DFT results

[HSE06 on r²SCAN geometries] a-InGaZnO4 at a low density of 5.53 g/cm³, In atom (neighbours O at 2.06, 2.07, 2.07 and 2.08 Å; nearest metal In at 3.26 Å; 2.54 Å from the defect) at an O vacancy (charge +1; the missing O was bonded to 4 In; nearest metals In at 2.2 Å, In at 2.3 Å, In at 2.5 Å, In at 2.5 Å and Ga at 3.5 Å) (remark: not checked against measurements; a learned potential made the glass; this method's Ga and In couplings were 30 to 70% too small in two measured radicals; the isotropic part lacks core polarization; this form is never the stable one in HSE06): isotropic hyperfine constant A_iso of ¹¹⁵In = 58.4 MHz, principal ¹¹⁵In hyperfine coupling constant of least magnitude = 56.6 MHz, ¹¹⁵In HFCC (intermediate-magnitude principal component) = 57.4 MHz, principal hyperfine parameter A_ii of ¹¹⁵In (largest in magnitude) = 61.2 MHz